At the r²SCAN level, YPdGa2 (space group Cmcm) shows an Y-projected mean phonon frequency of 136 cm^-1, a Pd-projected mean phonon frequency of 122 cm^-1 and a Ga-projected mean phonon frequency of 151 cm^-1.